Calculated properties

compound, symmetry, system, functional, remark, result
lead bromide, No. 186, "2D sheet, 3 layers thick", LDA, doubtful, electron affinity χ 4.7 eV
Ti5ZrN6, No. 164, "neutral N vacancy (site 1 of 3), 48 atoms/cell", PBEsol, -, "avg. 1NN radial relaxation around the defect (+ outward, − inward) 0.053 Å; maximum host-atom displacement 0.080 Å"
HfZrTi2Si8, Cm, "As substituting for Si (site 5 of 6), 1 in 16", LDA, -, electronic density of states near the Fermi level (within about 0.4 eV) 0.346 states/eV per atom
Sb3GaSe4Te2, No. 8, -, LDA, doubtful: it includes the strain energy of another functional's geometry, formation energy from the elements -0.2 eV atom⁻¹